CuCa (Pm-3m, #221) was studied in HSE12s, where its density of states within about 0.2 eV of the Fermi energy equals 0.743 states/eV per atom and its mean magnitude of the group velocity on the Fermi surface equals 6.327 10⁵ m/s.
MnBaPF (P4/nmm, #129) was studied in LDA, where its density of states within about 0.2 eV of the Fermi energy equals 0.715 states/eV per atom, its electron spin polarization in an energy window around EF equals 5.36 % and its maximum local spin moment equals 3.295 μ_B.
Within TPSS, tungsten mononitride (Pnma, #62) is found to have a density of states within about 0.2 eV of the Fermi energy of 0.414 states/eV per atom and an energy relative to the Cm phase of 106.0 meV/atom.
Within SCAN, titanium diselenide (P4_2/mnm, #136) is found to have a density of states within about 0.2 eV of the Fermi energy of 0.131 states/eV per atom.
Within r2SCAN, NbTa2AsP2 (Amm2, #38) is found to have a density of states within about 0.2 eV of the Fermi energy of 0.160 states/eV per atom, a ħω_p (directional average) of 2.080 eV and a ρ0λ averaged over transport directions of 50.64 10⁻¹⁶ Ω m².
MoCu3Al2 (P4/mmm) was studied in WC, where its density of states within about 0.2 eV of the Fermi energy equals 0.191 states/eV per atom.
Sn2Au (R-3m, #166) ([11-20], [0001] shear strain component = +2.25%) was studied in PBEsol, where its density of states within about 0.2 eV of the Fermi energy equals 0.500 states/eV per atom, its mean magnitude of the group velocity on the Fermi surface equals 9.487 10⁵ m/s, its E_strained − E_unstrained equals 0.518 meV/atom and its τ_shear equals 0.252 GPa.
Within HSE06, NiIrLa (P-6m2, #187) is found to have a density of states within about 0.2 eV of the Fermi energy of 0.329 states/eV per atom and a mean magnitude of the group velocity on the Fermi surface of 2.814 10⁵ m/s.
Within N12, Zn2AgPt (Fm-3m, #225) is found to have a density of states within about 0.2 eV of the Fermi energy of 0.300 states/eV per atom, a mean magnitude of the group velocity on the Fermi surface of 11.16 10⁵ m/s, a G_Hill of 28.12 GPa, an aggregate Young's modulus Y (VRH) of 79.10 GPa, a second-order elastic constant C11 of 146.4 GPa and a second-order elastic constant C12 of 138.6 GPa.
Ti2S (P6_3/mmc, #194) (lattice parameters set to Hf2S values) was studied in LAK, where its density of states within about 0.2 eV of the Fermi energy equals 0.939 states/eV per atom.
Within r2SCAN+SOC, ZrTiSi (I4/mmm) is found to have a density of states within about 0.2 eV of the Fermi energy of 0.905 states/eV per atom.
CuWHf (P4/nmm, #129) was studied in r2SCAN, where its density of states within about 0.2 eV of the Fermi energy equals 0.433 states/eV per atom, its G_Hill equals 86.57 GPa, its aggregate Young's modulus Y (VRH) equals 224.6 GPa, its second-order elastic constant C11 equals 306.8 GPa, its second-order elastic constant C12 equals 132.6 GPa and its second-order elastic constant C13 equals 124.5 GPa.